Computed values

1. ZB Zn<sub>0.67</sub>Mg<sub>0.33</sub>O containing titanium dopants on 2.08% of cation sites and compensating cation vacancies at a site fraction of 2.08%, zero pressure, one Zn<sub>30</sub>Mg<sub>16</sub>TiO<sub>48</sub> SQS: DFT-r2SCAN (remark: not checked against measurements) energy referenced to the wurtzite polymorph 34.0 meV per formula unit
2. layered hexagonal (held flat) Al0.83Sc0.17N with Y on 2.08% of the cation sites, stress-free, one quasi-random Al39Sc8YN48 cell: r²SCAN+rVV10 (remark: not checked against measurements) energy referenced to the wurtzite polymorph 146.7 meV per formula unit
3. scandium-doped zinc blende GaN, 37.5 at.% on the cation sublattice, zero pressure, one Ga<sub>30</sub>Sc<sub>18</sub>N<sub>48</sub> SQS: DFT-r2SCAN (remark: not checked against measurements) energy referenced to the wurtzite polymorph 65.1 meV per formula unit
4. layered hexagonal AlN (layers constrained to be planar) with 50% of the cations replaced by Sc atoms that fill adjacent basal planes one after another, unstrained Al<sub>24</sub>Sc<sub>24</sub>N<sub>48</sub> supercell: DFT-r2SCAN (remark: not checked against measurements) energy referenced to the wurtzite polymorph -20.6 meV per formula unit
5. zb-GaN:Zn,Ti with Zn on 25% and Ti on 25% of cation sites, zero pressure, one Ga<sub>24</sub>Zn<sub>12</sub>Ti<sub>12</sub>N<sub>48</sub> SQS: DFT (LDA) (remark: not checked against measurements) energy referenced to the wurtzite polymorph 17.5 meV per formula unit
6. layered hexagonal (held flat) ZnO with Li on 25% of the cation sites and Sc on 25% of the cation sites, stress-free, one quasi-random Zn24Li12Sc12O48 cell: DFT-PBEsol (remark: not checked against measurements) energy referenced to the wurtzite polymorph 2.7 meV per formula unit
7. rock salt AlN with In on 33.3% of the cation sites, stress-free, one quasi-random Al32In16N48 cell: DFT (LDA) (remark: the same calculation in r2SCAN+rVV10 missed its lab check) energy referenced to the wurtzite polymorph 471.5 meV per formula unit
8. scandium-doped zinc blende GaN, 41.7 at.% on the cation sublattice, zero pressure, one Ga<sub>28</sub>Sc<sub>20</sub>N<sub>48</sub> SQS: DFT (LDA) (remark: not checked against measurements) energy referenced to the wurtzite polymorph 28.8 meV per formula unit
9. rock salt AlN with Mg on 12.5% of the cation sites and Si on 12.5% of the cation sites, stress-free, one quasi-random Al36Mg6Si6N48 cell: DFT-PBEsol (remark: the same calculation in r2SCAN+rVV10 missed its lab check) energy referenced to the wurtzite polymorph 208.8 meV per formula unit
10. zinc blende Al0.75Sc0.25N with Ga on 8.33% of the cation sites, stress-free, one quasi-random Al32Sc12Ga4N48 cell: DFT (LDA) (remark: not checked against measurements) energy referenced to the wurtzite polymorph 89.7 meV per formula unit
11. zinc blende AlN with Mg on 12.5% of the cation sites and Ti on 12.5% of the cation sites, stress-free, one quasi-random Al36Mg6Ti6N48 cell: DFT-PBEsol (remark: not checked against measurements) energy referenced to the wurtzite polymorph 32.9 meV per formula unit
12. lutetium-doped zinc blende AlN, 16.7 at.% on the cation sublattice, zero pressure, one Al<sub>40</sub>Lu<sub>8</sub>N<sub>48</sub> SQS: DFT (LDA) (remark: not checked against measurements) energy referenced to the wurtzite polymorph 71.7 meV per formula unit
13. layered hexagonal Al<sub>0.67</sub>Sc<sub>0.33</sub>N alloyed with La (2.08% of the cation sublattice), flat layers imposed, zero pressure, one Al<sub>31</sub>Sc<sub>16</sub>LaN<sub>48</sub> SQS: DFT-PBEsol (remark: not checked against measurements) energy referenced to the wurtzite polymorph 65.3 meV per formula unit
14. layered hexagonal AlN (layers constrained to be planar) with 8.33% of the cations replaced by La atoms that fill adjacent basal planes one after another, unstrained Al<sub>44</sub>La<sub>4</sub>N<sub>48</sub> supercell: DFT (LDA) (remark: not checked against measurements) energy referenced to the wurtzite polymorph 262.6 meV per formula unit
15. rock salt AlN with Zn on 4.17% of the cation sites and Si on 4.17% of the cation sites, stress-free, one quasi-random Al44Zn2Si2N48 cell: DFT-r2SCAN (remark: the same calculation in r2SCAN+rVV10 missed its lab check) energy referenced to the wurtzite polymorph 403.5 meV per formula unit
16. zb-GaN:Ca,Si with Ca on 4.17% and Si on 4.17% of cation sites, zero pressure, one Ga<sub>44</sub>Ca<sub>2</sub>Si<sub>2</sub>N<sub>48</sub> SQS: DFT-r2SCAN (remark: not checked against measurements) energy referenced to the wurtzite polymorph 28.8 meV per formula unit